PBE predicts that the (11-20) surface of In2PAs [R3m] (8.6 Å film) has a mean nearest-neighbour (NN) spacing of 2.584 Å, a geometric slab thickness excluding atomic radii of 7.169 Å and a shortest nearest-neighbor distance of 2.550 Å.

rVV10 predicts that an atomically thin sheet of 3R-MoTe₂ (N = 2 layers) has a mean nearest-neighbour (NN) spacing of 2.764 Å, a thickness t measured between outermost atomic centres of 10.78 Å and an average layer-to-layer distance of 7.130 Å.

PBE predicts that the (112̄0) face of Sr₂Ag₂AsPb [P6̄m2, hexagonal] (7.1 Å thick) has a mean nearest-neighbour (NN) spacing of 2.863 Å, a geometric slab thickness excluding atomic radii of 5.396 Å and a shortest nearest-neighbor distance of 2.584 Å.

PBEsol gives the (001) surface of IrSi [P213] (9.5 Å film) a mean nearest-neighbour (NN) spacing of 2.421 Å, a geometric slab thickness excluding atomic radii of 7.674 Å and a shortest nearest-neighbor distance of 2.384 Å.

r²SCAN+D3(BJ) gives a sheet of WMoS2Te2 [Cm] (1 layer) a mean nearest-neighbour (NN) spacing of 2.503 Å, a thickness t measured between outermost atomic centres of 3.683 Å, an a of 3.364 Å and a length of lattice vector b of 5.767 Å.

PBEsol predicts that the (100) face of TiSe [Pnma, orthorhombic] (16.0 Å thick) (remark: doubtful: the cells may differ in a second way, such as a distortion that only some of them made, so their differences needn't come from the stated change) has a mean nearest-neighbour (NN) spacing of 2.530 Å, a geometric slab thickness excluding atomic radii of 15.67 Å and a shortest nearest-neighbor distance of 2.493 Å.

PBE predicts that the (001) surface of TiAl4 [Immm] (7.0 Å film) has a mean nearest-neighbour (NN) spacing of 2.818 Å, a geometric slab thickness excluding atomic radii of 5.664 Å and a shortest nearest-neighbor distance of 2.798 Å.

PBEsol gives the (100) face of ordered In₀.₅Ga₀.₅As [Pmn2₁, orthorhombic] (6.2 Å thick) a mean nearest-neighbour (NN) spacing of 2.494 Å, a geometric slab thickness excluding atomic radii of 4.801 Å and a shortest nearest-neighbor distance of 2.425 Å.

PBEsol gives the (010) face of Cu₂GeSe₃ [Cc, monoclinic] (11.8 Å thick) a mean nearest-neighbour (NN) spacing of 2.367 Å, a geometric slab thickness excluding atomic radii of 10.29 Å and a shortest nearest-neighbor distance of 2.328 Å.

PBE gives the (010) surface of TiNbMo2 [Imm2] (6.7 Å film) a mean nearest-neighbour (NN) spacing of 2.661 Å, a geometric slab thickness excluding atomic radii of 4.393 Å and a shortest nearest-neighbor distance of 2.596 Å.

PBEsol gives the (112̄0) face of TlInS₂-III (3.8 Å thick) a mean nearest-neighbour (NN) spacing of 2.641 Å, a geometric slab thickness excluding atomic radii of 2.157 Å and a shortest nearest-neighbor distance of 2.486 Å.

LDA predicts that the (111) face of fcc Ni (9.9 Å thick) has a mean nearest-neighbour (NN) spacing of 2.406 Å, a geometric slab thickness excluding atomic radii of 7.858 Å and a shortest nearest-neighbor distance of 2.403 Å.

r²SCAN+D3(BJ) gives a sheet of W2SSe3 [C2/m] (2 layers) a mean nearest-neighbour (NN) spacing of 2.468 Å, a thickness t measured between outermost atomic centres of 9.973 Å and an average layer-to-layer distance of 6.550 Å.

LDA predicts that the (100) face of Ti₃MoN₂ [Imm2, orthorhombic] (4.1 Å thick) has a mean nearest-neighbour (NN) spacing of 2.018 Å, a geometric slab thickness excluding atomic radii of 2.621 Å and a shortest nearest-neighbor distance of 1.983 Å.

PBE predicts that the (001) face of Ni₂Cu₃ [C2/m, monoclinic] (8.0 Å thick) has a mean nearest-neighbour (NN) spacing of 2.450 Å, a geometric slab thickness excluding atomic radii of 6.948 Å and a shortest nearest-neighbor distance of 2.411 Å.

PBE gives the (100) face of ordered W₀.₅Mo₀.₅Si₂ [C2/m, monoclinic] (4.1 Å thick) a mean nearest-neighbour (NN) spacing of 2.523 Å, a geometric slab thickness excluding atomic radii of 2.323 Å and a shortest nearest-neighbor distance of 2.493 Å.

PBEsol predicts that a (001)-oriented film of Na₃PS₄ (thickness: approx. 14 Å, indexing: ordered cell, substitution: Te for outermost S) has a mean nearest-neighbour (NN) spacing of 2.396 Å, a thickness t measured between outermost atomic centres of 13.72 Å and a distance from a substituted site to the nearest host atom in the film of 2.459 Å.

PBE gives the (110) face of LiGe [I4₁/a, tetragonal] (3.5 Å thick) a mean nearest-neighbour (NN) spacing of 2.616 Å, a geometric slab thickness excluding atomic radii of 2.550 Å and a shortest nearest-neighbor distance of 2.496 Å.

PBEsol predicts that the (010) surface of NiTi [P21/m] (9.9 Å film) has a mean nearest-neighbour (NN) spacing of 2.434 Å, a geometric slab thickness excluding atomic radii of 7.821 Å and a shortest nearest-neighbor distance of 2.405 Å.

PBEsol gives the (112̄0) face of Ge₂SiC [P3m1, trigonal] (8.8 Å thick) a mean nearest-neighbour (NN) spacing of 2.095 Å, a geometric slab thickness excluding atomic radii of 8.849 Å and a shortest nearest-neighbor distance of 1.751 Å.

PBE predicts that the (100) face of Ga₂AlAs₂Sb [Imm2, orthorhombic] (6.3 Å thick) has a mean nearest-neighbour (NN) spacing of 2.529 Å, a geometric slab thickness excluding atomic radii of 4.923 Å and a shortest nearest-neighbor distance of 2.475 Å.

PBE gives the (100) face of RuCoSi₂ [P2₁, monoclinic] (4.6 Å thick) a mean nearest-neighbour (NN) spacing of 2.327 Å, a geometric slab thickness excluding atomic radii of 3.365 Å and a shortest nearest-neighbor distance of 2.316 Å.

PBEsol predicts that the (112̄0) face of ordered ZnS₀.₅Se₀.₅ [R3m, rhombohedral] (7.8 Å thick) has a mean nearest-neighbour (NN) spacing of 2.303 Å, a geometric slab thickness excluding atomic radii of 6.435 Å and a shortest nearest-neighbor distance of 2.253 Å.

rVV10 gives an atomically thin sheet of BiInI₂Br₄ [P1, triclinic] (N = 3 layers) a mean nearest-neighbour (NN) spacing of 2.834 Å, a thickness t measured between outermost atomic centres of 16.80 Å and an average layer-to-layer distance of 6.561 Å.

PBEsol gives the (010) face of CoAgCu₃ [Imm2, orthorhombic] (5.4 Å thick) a mean nearest-neighbour (NN) spacing of 2.500 Å, a geometric slab thickness excluding atomic radii of 3.820 Å and a shortest nearest-neighbor distance of 2.457 Å.

r2SCAN gives the (001) surface of rock-salt YN [Fm-3m] (7.3 Å film) a mean nearest-neighbour (NN) spacing of 2.373 Å, a geometric slab thickness excluding atomic radii of 4.777 Å and a shortest nearest-neighbor distance of 2.356 Å.

PBE gives the (100) face of BaClBr [P4/nmm, tetragonal] (9.9 Å thick) a mean nearest-neighbour (NN) spacing of 3.146 Å, a geometric slab thickness excluding atomic radii of 8.409 Å and a shortest nearest-neighbor distance of 3.094 Å.

PBE gives the (001) face of FeSi-type MnSi (6.8 Å thick) a mean nearest-neighbour (NN) spacing of 2.356 Å, a geometric slab thickness excluding atomic radii of 5.334 Å and a shortest nearest-neighbor distance of 2.340 Å.

PBE predicts that the (001) surface of ZrTi2N3 [Immm] (4.6 Å film) has a mean nearest-neighbour (NN) spacing of 2.129 Å, a geometric slab thickness excluding atomic radii of 3.128 Å and a shortest nearest-neighbor distance of 2.060 Å.

PBEsol predicts that the (100) face of ordered In₀.₇₅Ga₀.₂₅Te [I4̄2m, tetragonal] (4.1 Å thick) has a mean nearest-neighbour (NN) spacing of 2.871 Å, a geometric slab thickness excluding atomic radii of 2.949 Å and a shortest nearest-neighbor distance of 2.663 Å.

PBEsol predicts that the (112̄0) face of ordered In₀.₄Ga₀.₆As [R3m, rhombohedral] (4.1 Å thick) has a mean nearest-neighbour (NN) spacing of 2.458 Å, a geometric slab thickness excluding atomic radii of 2.897 Å and a shortest nearest-neighbor distance of 2.396 Å.

LDA predicts that the (100) face of IrSbS [Pmn2₁, orthorhombic] (9.6 Å thick) has a mean nearest-neighbour (NN) spacing of 2.370 Å, a geometric slab thickness excluding atomic radii of 7.857 Å and a shortest nearest-neighbor distance of 2.213 Å.